r2SCAN ΔSCF on r2SCAN+rVV10 geometries predicts that a C atom (in a molecule with no bond to the surface; bonded to O and 2 C; one of 2 alike) of intact adsorbed acetylacetone (enol) on am-SiO2 with a surface OH concentration of 4.1 per nm² (adsorption density 0.69 nm⁻²) (remark: not checked against measurements; one small patch, and a learned potential made the glass; the surface is metastable, as it has a lower form) has a core-level C 1s binding-energy shift (relative to C bonded to O and 2 C in gaseous Hacac, 1.25, 1.43 and 1.50 Å from its heavy neighbours) of 0.08 eV, an initial-state part of the C 1s shift (relative to C bonded to O and 2 C in gaseous Hacac, 1.25, 1.43 and 1.50 Å from its heavy neighbours) of 0.89 eV and a final-state (screening) part of the C 1s shift (relative to C bonded to O and 2 C in gaseous Hacac, 1.25, 1.43 and 1.50 Å from its heavy neighbours) of -0.81 eV.